Computed values

r²SCAN+rVV10 with HSE06 band edges gives rubidium chloride (110)/calcium hexafluoroplatinate (01-12) a ΔE_v (RbCl relative to CaPtF6) of 1.17 eV and a ΔE_c (RbCl relative to CaPtF6) of 2.81 eV.